First-principles data

Formula & Space group & Method & Remark & Onset of direct absorption at 1 per μm [eV] & Calculated onset above band gap [eV] & Onset of direct absorption at 10 per μm [eV] & Direct absorption at 589 nm [per μm] & Efficiency of an ideal solar cell 0.5 μm thick by direct absorption [%] \\
\hline
CuCo2(AsO4)2 & P-1 & r2SCAN+U shifted to the HSE06 gap & - & 3.63 & 0.46 & 3.99 & 0.00 & 1.2 \\
TbPbKCl6 & P-31c & r2SCAN+rVV10 shifted to the HSE06 gap & 4f levels left out & 5.72 & 0.12 & 5.75 & 0.00 & 0.0 \\
YSmS2I2 & Pmm2 & r2SCAN+rVV10 shifted to the HSE06 gap & 4f levels left out & 3.72 & 0.23 & 3.92 & 0.00 & 0.5 \\
C10H13Cl3CoN4 & Cc & r2SCAN+rVV10 shifted to the HSE06 gap & - & 3.81 & 0.08 & 4.99 & 0.00 & 0.2 \\
Sr4N2ICl & R-3m & r2SCAN+rVV10 shifted to the HSE06 gap & - & 2.89 & 0.02 & 3.63 & 0.00 & 5.8 \\
TaCrCa2O6 & C2/m & r2SCAN+U shifted to the HSE06 gap & - & 4.78 & 0.68 & 5.19 & 0.00 & 0.0 \\
BaAc2PtO5 & P4/mbm & r2SCAN shifted to the HSE06 gap + spin-orbit coupling & - & 3.66 & 0.20 & 4.09 & 0.00 & 0.6 \\
Bi6ZnO8(SO4)2 & C2 & r2SCAN shifted to the HSE06 gap + spin-orbit coupling & - & 4.04 & 0.18 & 4.60 & 0.00 & 0.0 \\
HoOCl & P4/nmm & r2SCAN shifted to the HSE06 gap & 4f levels left out & 7.15 & 0.57 & 7.36 & 0.00 & 0.0 \\
NbK3O2S2 & Fmm2 & r2SCAN+rVV10 shifted to the HSE06 gap & - & 4.22 & 0.16 & 4.36 & 0.00 & 0.0 \\
C16H28N2O4 & P-1 & r2SCAN+rVV10 shifted to the HSE06 gap & - & 4.49 & 0.00 & 4.50 & 0.00 & 0.0 \\
AuKRb2O2 & Pnnm & r2SCAN+rVV10 shifted to the HSE06 gap & - & 3.34 & 0.18 & 3.70 & 0.00 & 1.9 \\
FrKMnBr4 & P21/m & r2SCAN+U+rVV10 shifted to the HSE06 gap & - & 4.84 & 0.25 & 5.56 & 0.00 & 0.0 \\
C13H7F6N5 & C2/c & r2SCAN+rVV10 shifted to the HSE06 gap & - & 4.12 & 0.00 & 4.15 & 0.00 & 0.0 \\
Li2Cs3Br5 & Imm2 & r2SCAN+rVV10 shifted to the HSE06 gap & - & 5.83 & 0.22 & 6.43 & 0.00 & 0.0 \\
Rb3K3PbBr8 & R-3m & r2SCAN+rVV10 shifted to the HSE06 gap & - & 4.89 & 0.11 & 4.97 & 0.00 & 0.0 \\
hydrohalite (NaCl·2H2O) & - & r2SCAN+rVV10 shifted to the HSE06 gap & - & 6.71 & 0.07 & 7.34 & 0.00 & 0.0 \\
ZnPb2F6 & P42/ncm & r2SCAN shifted to the HSE06 gap & - & 6.76 & 0.88 & 7.00 & 0.00 & 0.0 \\
ScPdF6 & P-1 & r2SCAN shifted to the HSE06 gap & - & 2.92 & 0.12 & 3.52 & 0.00 & 2.7 \\
AuKH2F8 & C2/m & r2SCAN shifted to the HSE06 gap & - & 4.67 & 0.30 & 4.83 & 0.00 & 0.0 \\
alpha-PbGe4O9 & - & r2SCAN shifted to the HSE06 gap + spin-orbit coupling & - & 4.89 & 0.15 & 5.22 & 0.00 & 0.0 \\
Ni5(Se2O5)2(HSeO3)2Cl4 & C2/c & r2SCAN+U shifted to the HSE06 gap & - & 4.51 & 0.31 & 5.07 & 0.00 & 0.0 \\
Cr3TlO8 & P-3 & r2SCAN+U shifted to the HSE06 gap & - & 3.17 & 0.12 & 3.23 & 0.00 & 2.9 \\
Ba2Cu7As6O24 & P-1 & r2SCAN shifted to the HSE06 gap & - & 3.68 & 0.06 & 4.05 & 0.00 & 0.5 \\